DFT results

DFT-r2SCAN gives an O atom (bonded to 1 Ga and 2 Zn; 3.27 Å from the defect) at interstitial H (charge -1; as a hydroxyl; nearest metals Zn at 2.4 Å, Ga at 2.4 Å, Ga at 2.5 Å, Ga at 2.6 Å and In at 2.7 Å) in low-density a-InGaZnO$_{4}$ model with ρ = 5.53 g·cm⁻³ (remark: not checked against measurements; a learned potential made the glass; metals trap two of the electrons, and in HSE06 such forms are almost never as stable as charge +1; includes a lasting rearrangement of the glass; without the cell's charged background, about 0.2 eV higher per unit of positive charge; with the core hole its sign may differ) an O 1s binding energy shift in the initial-state approximation, relative to the O mean in the pristine film of -0.01 eV and an initial-state O 1s core-level binding energy shift relative to the same atom in the defect-free structure of 0.34 eV.